Simulation summary

In4Ni4Bi3Sb in P-43m
functional: DFT-HSE06
formation energy: -0.1 eV per atom

Ca$_2$LaN$_2$ in R-3m
functional: TM
remark: doubtful: it includes the strain energy of another functional's geometry
formation energy: -1.0 eV per atom

Zr$_6$CB$_5$ in P4/mmm
functional: TM
formation energy: -0.5 eV per atom

Ti$_2$VPd in P4$_2$/mmc
functional: PET-MAD-S 1.6 (machine-learned potential)
formation energy: -0.3 eV per atom

TiPd2In in Fm-3m
functional: DFT-HSE06
formation energy: -0.7 eV per atom

NbTaC2 in P4mm
functional: DFT-PBEsol
formation energy: -0.7 eV per atom

Ag2CdSiSe2S2 in Pc
functional: DFT-PBEsol
formation energy: -0.4 eV per atom

ZrCu$_2$SiGe in Cmcm
functional: DFT (LDA)
formation energy: -0.4 eV per atom

LiFe2Si in Fm-3m
functional: DFT-PBEsol
formation energy: -0.2 eV per atom

SrSe$_3$ in P-42$_1$m
functional: WC
formation energy: -1.0 eV per atom

Li$_2$AgBiCl$_6$ in R3
functional: DFT-r2SCAN
formation energy: -1.4 eV per atom

Ti6CoSe2 in P-62m
functional: AM05
formation energy: -0.7 eV per atom

Ti$_3$VC$_2$N$_2$ in Cmmm
functional: DFT-r2SCAN
formation energy: -1.4 eV per atom

CaTiIr in P4/nmm
functional: SOGGA11
formation energy: -0.6 eV per atom

InAlPBi in P-4m2
functional: SG4
formation energy: 0.0 eV per atom

Lu$_2$N in P-3m1
functional: DFT-r2SCAN
formation energy: -1.2 eV per atom

Hf$_3$PtS$_7$Te in R3m
functional: DFT-HSE06
formation energy: -1.2 eV per atom

Ti$_3$InB in Pm-3m
functional: DFT-r2SCAN
formation energy: -0.5 eV per atom

magnesium aluminum oxide spinel
functional: SCAN
remark: doubtful: it includes the strain energy of another functional's geometry
formation energy: -3.4 eV per atom
experiment: formation enthalpy -2300.3 kJ/mol (spinel, 298 K)

Zn$_2$CdTeO$_6$ in R3
functional: PBEsol+D3
formation energy: -1.3 eV per atom

NaLaTiO$_4$ in P4/nmm
functional: DFT-PBEsol
formation energy: -3.0 eV per atom

Hf$_2$TiSiC$_4$ in P3m1
functional: DFT-PBEsol
formation energy: -0.1 eV per atom

W$_3$Mo$_2$C$_5$ in P-6m2
functional: r²SCAN+SOC
formation energy: -0.2 eV per atom

V2CN in P-6m2
functional: DFT-r2SCAN
formation energy: -0.9 eV per atom